r²SCAN gives Co2Rh4Ir5 [C2/m] an absolute local spin moment on Co including SOC of 2.05 Bohr magnetons.